First-principles data

formula, symmetry, system, theory, remark, result
4H-niobium diselenide, -, -, r2SCAN+rVV10, -, density of states within about 0.4 eV of the Fermi energy 0.720 states/eV per atom
SrCuPtGe2, I-4m2, "(100) surface, 6.4 Å film", HSE06, doubtful: it includes the strain energy of another functional's geometry, γ_surf 0.94 J/m²
rutile vanadium dioxide, -, "(110) slab, thickness t = 6.4 Å", r2SCAN, -, density of states within about 0.2 eV of the Fermi energy 0.159 states/eV per atom; electron spin polarization in an energy window around E_F 100 %; maximum spin magnetic moment on a single atom 0.905 Bohr magnetons
BaRhBiO6, P312, -, SevenNet-l3i5 (machine-learned potential), -, formation enthalpy -1.26 eV/atom
CuIn2AsSe2, I-4m2, "(100) slab, thickness t = 6.3 Å", r2SCAN, -, γ_surf 0.56 J/m²
Mo3RuCo2Si3, P3m1, "(11-20) slab, thickness t = 3.9 Å", r2SCAN, -, γ_surf 2.18 J/m²
PbGeN6Br2, Pm, -, PBEsol, -, direction-averaged optical dielectric constant 5.696; long-wavelength index of refraction (isotropic average) 2.387
Ti2TaSiGe5, C2, -, r2SCAN+D3(BJ), -, calculated bandgap energy 0.00 eV
AuNiSb, F-43m, "(110) slab, thickness t = 4.2 Å", LDA, -, E_vac − E_F 4.98 eV
NaAlSnPbO6, R3, -, TASK, -, effective mass of electrons 0.34 m_0
PbSnS2, P-1, "Sb_Sn, on 1 of 8 sublattice sites", PBEsol, doubtful, substitution energy 0.85 eV
Ir2Pt, I4/mmm, "Ni substituting for Pt, 1 in 9", r2SCAN, -, density of states within about 0.4 eV of the Fermi energy 1.116 states/eV per atom; electron spin polarization in an energy window around E_F 0.64 %; maximum spin magnetic moment on a single atom 0.964 Bohr magnetons
La2Pt4ZnGa3, P-4m2, "neutral Pt_La, 30-atom simulation cell, with respect to the elemental phases", r2SCAN+SOC, doubtful: it includes the strain energy of another functional's geometry, defect formation enthalpy ΔH_f 3.58 eV
CaPdBi, -, "(100) film, about 11 Å thick (on the ordered crystal's own axes), with Zn for the outermost Bi", HSE12, -, E_vac − E_F 3.24 eV
HfZr6Ti5Fe2Se4, Cm, -, HSE06, -, calculated bandgap energy 0.00 eV
potassium hexafluorogermanate, Fm-3m, -, HSE06, -, calculated direct band gap 8.732 eV